Formula	Space group	System	Theory	Remark	Result	measured
Li3ScGeO5	P1	-	DFT-HSE06	-	calculated E_gap 5.8 eV	-
InSb-I	-	-	DFT-PBEsol	-	crystallographic density Dx 5.67 g/cc; N(EF) 0.00 per eV per atom	density = 5.78 g/cm³ (300 K)
SrInSn2	I4/mcm	-	r2SCAN+rVV10	-	formation energy from the elements -0.4 eV per atom	-
CaSnGeO5	C2/c	-	DFT-HSE06	-	V/N 13 Å^3/atom	-
La3ScSb3Te2	P63/mcm	-	r2SCAN+rVV10	-	total magnetic moment per atom 0.0 μB per atom	-
NbS2ICl	P-1	-	DFT-r2SCAN	-	Vzz(I) -42.68 10²¹ V/m²; asymmetry parameter of the electric field gradient at the iodine site 0.64; highest pure quadrupole resonance frequency of iodine-127 199.2 MHz	-
La4Sb3	I4/mmm	-	DFT-PBEsol	-	crystallographic density Dx 6.64 g/cc; N(EF) 0.72 per eV per atom	-
Sr2N	R-3m	-	DFT-r2SCAN	-	V/N 30 Å^3/atom	-
CaNi4B4	P42/nmc	-	DFT-r2SCAN	-	crystallographic density Dx 6.01 g/cc; energy of cohesion 5.37 eV per atom; N(EF) 0.472 per eV per atom	-
ordered SrMg1.5Cd0.5	R-3m	-	DFT-r2SCAN	-	total magnetic moment per atom 0.0 μB per atom	-
Cu2SbAsS4	P21/c	-	DFT-r2SCAN	-	total magnetic moment per atom 0.0 μB per atom	-
CaCuSb	P63/mmc	-	r2SCAN+rVV10	-	calculated E_gap 0.0 eV	-
NiPtTe2	R3m	-	r2SCAN+rVV10	-	ħω_p (largest principal component) 6.17 eV; average basal-plane plasma frequency ωpl 6.17 eV	-
Rh3BiH	Pm-3m	-	DFT-r2SCAN	-	formation energy from the elements -0.1 eV per atom	-
LiGaCl4	P21/c	-	r2SCAN+D4	-	V/N 24 Å^3/atom	-
Ta3Ni4P4	Pm	-	DFT-r2SCAN	-	V/N 13 Å^3/atom	-
RbPSe2F2	C2/c	-	r2SCAN+rVV10	-	formation energy from the elements -1.6 eV per atom	-
SrCaNH	F-43m	gap: G0W0	the Bethe-Salpeter equation (on r2SCAN's bands, from G0W0's gap)	-	calculated lowest dipole-allowed excitonic transition energy (using the G_0W_0 gap) 2.36 eV	-
Zr2Nb2MoAl	Ama2	-	r2SCAN with the coupling to phonons	-	electronic specific heat coefficient γ calculated with r2SCAN 34.02 mJ/(mol K²)	-
BaSrTa2O7	Immm	-	r2SCAN+rVV10	-	mean refractive index change per unit pressure 2.07 10⁻³ per GPa; maximum stress-optic constant C 5.7 per TPa; maximum acousto-optical figure of merit n⁶p²/(ρv³) for longitudinal sound waves 1.02 10⁻¹⁵ s³/kg; maximum Brillouin figure of merit n⁷p²/(ρv) 75.1 10⁻⁹ m² s/kg	-
K2Ni3S4	Fddd	temperature: 300	Boltzmann equation in PET-OMat, on a structure that the potential relaxed and DFT didn't	-	directionally averaged lattice contribution to the thermal conductivity at 300 K (MLFF + BTE) 1.51 W/m-K; lattice contribution to the thermal conductivity at 300 K, maximum over all directions (Boltzmann transport, machine-learnt potential) 2.21 W/m-K; Boltzmann-transport lattice thermal conductivity κl along the poorest-conducting direction at 300 K from a machine-learned force field 0.29 W/m-K; lattice thermal conductivity anisotropy ratio κ_max/κ_min at 300 K (BTE, machine-learned potential) 7.61; isotopically pure mean κL at 300 K (MLIP, BTE) 1.54 W/m-K; average phonon linewidth-to-frequency ratio at 300 K from the Boltzmann transport equation with a machine-learned interatomic potential 2.4 %	-
SbSBr	Pnma	-	r2SCAN+rVV10	-	crystallographic density Dx 4.83 g/cc; energy relative to competing phases -46 meV/atom; energy of cohesion 2.97 eV per atom	density = 4.94 g/cm³ (298 K, X-ray)
LaZnGaO4	I-4	-	DFT-r2SCAN	-	formation energy from the elements -2.5 eV per atom	-
ScMg3	Fm-3m	-	DFT-r2SCAN	-	formation energy from the elements 0.0 eV per atom	-
KLi3Se2	C2/m	-	r2SCAN+rVV10	-	min. optical phonon freq. 55 cm^-1; wavenumber of the highest vibrational mode at the Brillouin zone center with TO–LO splitting 521 cm^-1; summed width of the hyperbolic frequency windows 235 cm^-1	-
K3TaO4	C2/m	-	r2SCAN+rVV10	-	V/N 16 Å^3/atom	-
rhombohedral CsGeI3	-	-	evGW0 from r2SCAN	-	evGW0 direct band gap 1.51 eV	band gap = 1.53 eV
marcasite-type RhN2	-	-	DFT-r2SCAN	the magnetic order is undecided	total magnetic moment per atom 0.1 μB per atom	-
La3AlO6	Cmc21	-	DFT-r2SCAN	-	low-frequency dielectric constant 17	-
Cs2AgSbI6	I4/m	-	DFT-HSE06	-	calculated direct band gap 2.15 eV	-
Na2TiWO6	P-1	-	DFT-HSE06	-	V/N 12 Å^3/atom	-
TlScSe2	P-3m1	-	r2SCAN+rVV10	-	formation energy from the elements -1.4 eV per atom	-